{"compound": "gas-phase reaction Mo(OH)6 → Mo(OH)5 + OH", "method": "r2SCAN-D4//PBE0-D3(BJ)", "remark": "not checked against measurements", "enthalpy of bond dissociation at 298 K [kJ/mol]": 244.6}